crystal  space group  case  functional  remark  total (electronic + ionic) dielectric constant  observed
CdCaK2P2  P-4m2  -  PBEsol  doubtful  13  -
orthorhombic V2O5  Pmmn  -1% biaxial strain parallel to (001)  r2SCAN  -  15  unstrained V2O5 (Pmmn): static permittivity 13.84
Na2TlNbO4  I-42m  -1% biaxial strain in the (001) plane  GAM  -  21  -
Cu2BaO2  I4_1/amd  sheared by +6.75% between the [001] and [100] axes  r2SCAN  -  15  -
Sr3BaSbBr5  Imm2  -1.6% biaxial strain parallel to (010)  PBEsol  doubtful  9  -
AgScS2  P3m1  -  PBEsol  -  18  -
SnBeLi2Se4  I-4  -  r2SCAN  -  8  -
SrPdH4  Immm  -  PBEsol  -  12  -